Simulation summary

amorphous Si3N4, surface groups: 4.3 NH2/nm² + 4.3 NH/nm², reaction N-H* + AlCl3 → N-AlCl2* + HCl, A = 1.16 nm², P = 10 Pa
functional: transition-state theory on rev-vdW-DF2//r²SCAN+rVV10
remark: this method missed its lab check on sticking probabilities; its edge-sharing tetrahedra may be unusually reactive; one patch of a glass that a learned potential made; the adsorbed by-product has given its proton to another atom; the slab has a lower form
log10 of the reverse rate constant in s⁻¹ (250 °C): 8.7

Li/P co-substituted wurtzite AlN with cation-site fractions of 4.17% Li and 4.17% P, no applied stress, one SQS realization with cell contents Al44Li2P2N48, uniformly poled (one domain)
functional: DFT (LDA)
remark: the same calculation in r2SCAN+rVV10 missed its lab check
piezoelectric constant d33: 6.4 pm/V
piezoelectric constant d31: -2.7 pm/V
piezoelectric constant d15: -3.2 pm/V
piezoelectric constant d33,f of a clamped film (along c): 4.78 pm/V